PBE+D3 gives Sb substituting for Si in SiGe2N4 in P21/m (1 in 4) (remark: doubtful) a net spin magnetisation per cell of 0.500 μ_B and a maximum spin magnetic moment on a single atom of 0.145 μ_B.
DFT (PBEsol) gives lead on the bismuth site (site 1 of 2) in GaBi2ScO6 in #146 (substituted fraction x = 1/8) a net spin magnetisation per cell of 0.997 μ_B and a maximum spin magnetic moment on a single atom of 0.197 μ_B.
DFT (PBE) gives manganese on a lattice site in Pt (substituted fraction x = 1/27) a net spin magnetisation per cell of 5.024 μ_B and a maximum spin magnetic moment on a single atom of 3.737 μ_B.
DFT (PBE) predicts that a neutral H interstitial in O3-NaRhO2 in R-3m (28-atom cell) has a net spin magnetisation per cell of 1 μ_B and a maximum spin magnetic moment on a single atom of 0.560 μ_B.
DFT (PBEsol) predicts that V substituting for Hf in SrPbHf2O6 in I-42m (1 in 8) has a net spin magnetisation per cell of 1 μ_B and a maximum spin magnetic moment on a single atom of 0.764 μ_B.
DFT (r2SCAN) predicts that carbon on the nitrogen site (site 4 of 4) in Al5GaN6 in #146 (doped with 16.7% carbon) has a net spin magnetisation per cell of 1 μ_B and a maximum spin magnetic moment on a single atom of 0.330 μ_B.
DFT (PBE) gives a neutral Al vacancy (site 1 of 8) in Al8P3As5 in Cm (32-atom cell) (remark: doubtful: the moment doesn't fit the electron count, so bands are partly filled on this k-mesh) a net spin magnetisation per cell of 1.111 μ_B and a maximum spin magnetic moment on a single atom of 0.182 μ_B.
DFT (PBEsol) predicts that a neutral nitrogen interstitial in KH2N in #11 (32-atom host supercell) has a net spin magnetisation per cell of 1 μ_B and a maximum spin magnetic moment on a single atom of 0.409 μ_B.
BLYP+D3 predicts that aluminum on the zinc site in ordered Mg0.25Zn0.75O in #215 (substituted fraction x = 1/12) (remark: doubtful) has a net spin magnetisation per cell of 0.001 μ_B and a maximum spin magnetic moment on a single atom of 0.000 μ_B.
DFT (PBEsol) gives La substituting for Zr (site 2 of 2) in CaCeZr2O7 in Imma (1 in 8) a net spin magnetisation per cell of 1.002 μ_B and a maximum spin magnetic moment on a single atom of 0.323 μ_B.
DFT (PBE) gives a neutral aluminum-site vacancy (site 1 of 4) in Al4InP3As2 in #160 (40-atom host supercell) (remark: doubtful: the moment doesn't fit the electron count, so bands are partly filled on this k-mesh) a net spin magnetisation per cell of 1.223 μ_B and a maximum spin magnetic moment on a single atom of 0.127 μ_B.
DFT (r2SCAN) gives lead on the scandium site (site 1 of 2) in AlGaSc2O6 in #146 (substituted fraction x = 1/8) a net spin magnetisation per cell of 1 μ_B and a maximum spin magnetic moment on a single atom of 0.215 μ_B.
vdW-DF-cx predicts that arsenic on the sulfur site in wurtzite CdS in #186 (substituted fraction x = 1/18) (remark: doubtful: the moment doesn't fit the electron count, so bands are partly filled on this k-mesh) has a net spin magnetisation per cell of 0.750 μ_B and a maximum spin magnetic moment on a single atom of 0.316 μ_B.
DFT (PBE) predicts that As substituting for S (site 3 of 4) in CdZn3S4 in P3m1 (1 in 16) (remark: doubtful: the moment doesn't fit the electron count, so bands are partly filled on this k-mesh) has a net spin magnetisation per cell of 0.780 μ_B and a maximum spin magnetic moment on a single atom of 0.215 μ_B.
PBE+D3 predicts that a neutral indium-site vacancy (4-fold site) in GaInO3 in #8 (30-atom host supercell) has a net spin magnetisation per cell of 3 μ_B and a maximum spin magnetic moment on a single atom of 0.889 μ_B.
PBE+D4 gives silicon on the aluminum site (site 2 of 2) in Al2InAs3 in #156 (substituted fraction x = 1/8) (remark: doubtful: the moment doesn't fit the electron count, so bands are partly filled on this k-mesh) a net spin magnetisation per cell of 0.571 μ_B and a maximum spin magnetic moment on a single atom of 0.169 μ_B.
DFT (PBEsol) gives cadmium on the aluminum site in TaAlBa2O6 in #225 (substituted fraction x = 1/4) (remark: doubtful) a net spin magnetisation per cell of 1 μ_B and a maximum spin magnetic moment on a single atom of 0.160 μ_B.
DFT (PBE) predicts that lead on the aluminum site in AlScO3 in #161 (doped with 12.5% lead) has a net spin magnetisation per cell of 0.999 μ_B and a maximum spin magnetic moment on a single atom of 0.246 μ_B.
DFT (PBE) predicts that neutral sulfur on the molybdenum site in MoWS2Se2 in #156 (24-atom host supercell) (remark: doubtful: the moment doesn't fit the electron count, so bands are partly filled on this k-mesh) has a net spin magnetisation per cell of 0.552 μ_B and a maximum spin magnetic moment on a single atom of 0.121 μ_B.
DFT (PBEsol) gives nitrogen on the oxygen site (4-fold site) in SnCdO3 in #155 (doped with 8.33% nitrogen) a net spin magnetisation per cell of 1 μ_B and a maximum spin magnetic moment on a single atom of 0.428 μ_B.
WC gives neutral zirconium on the tellurium site in ZrLi2TeO6 in #146 (40-atom host supercell) a net spin magnetisation per cell of 2 μ_B and a maximum spin magnetic moment on a single atom of 0.203 μ_B.
DFT (PBEsol) gives Ta substituting for Mo in MnB2MoO6 in R-3 (1 in 4) a net spin magnetisation per cell of 13 μ_B and a maximum spin magnetic moment on a single atom of 4.386 μ_B.
DFT (PBE) gives Ga substituting for Si in ZrSiO4 in C2 (16.7% Ga) a net spin magnetisation per cell of 1 μ_B and a maximum spin magnetic moment on a single atom of 0.490 μ_B.
DFT (PBE) predicts that fluorine on the oxygen site (3-fold site) in Ti2BiNaO6 in #12 (substituted fraction x = 1/18) has a net spin magnetisation per cell of 1 μ_B.
DFT-LDA gives a neutral Ga vacancy (next to 1 N and 3 P) in GaAlNP in P3m1 (under -1% of biaxial strain in the (0001) plane (on the ordered crystal's own axes), 32-atom cell) (remark: doubtful: the moment doesn't fit the electron count, so bands are partly filled on this k-mesh) a net spin magnetisation per cell of 0.554 μ_B and a maximum spin magnetic moment on a single atom of 0.062 μ_B.
LAK gives yttrium on the zirconium site (site 2 of 2) in ordered Hf0.25Zr0.75O2 in #121 (doped with 16.7% yttrium) a net spin magnetisation per cell of 1 μ_B and a maximum spin magnetic moment on a single atom of 0.120 μ_B.
DFT (r2SCAN) gives O substituting for N (next to 1 Al and 3 Sc) in ScAlN2 in P3m1 (1 in 18) (remark: doubtful) a net spin magnetisation per cell of 0.481 μ_B and a maximum spin magnetic moment on a single atom of 0.031 μ_B.
DFT (PBEsol) gives Ge substituting for P in Al2NP in P3m1 (1 in 9) (remark: doubtful) a net spin magnetisation per cell of 0.258 μ_B and a maximum spin magnetic moment on a single atom of 0.051 μ_B.
RPBE gives neutral sodium on the yttrium site in YNaS2 in #166 (28-atom host supercell) (remark: doubtful: the moment doesn't fit the electron count, so bands are partly filled on this k-mesh) a net spin magnetisation per cell of 0.778 μ_B and a maximum spin magnetic moment on a single atom of 0.070 μ_B.
DFT-LDA gives a neutral H interstitial in graphite (C) in P63/mmc (36-atom cell) (remark: doubtful: the moment doesn't fit the electron count, so bands are partly filled on this k-mesh) a net spin magnetisation per cell of 0.691 μ_B and a maximum spin magnetic moment on a single atom of 0.078 μ_B.
PW91 gives Si6CN7 in #1 (dopant pair: middle) (remark: doubtful) a net spin magnetisation per cell of 2 μ_B.
DFT (PBE) predicts that a neutral nitrogen-site vacancy in B2NAs in #115 (32-atom host supercell) (remark: doubtful: the moment doesn't fit the electron count, so bands are partly filled on this k-mesh) has a net spin magnetisation per cell of 0.874 μ_B and a maximum spin magnetic moment on a single atom of 0.080 μ_B.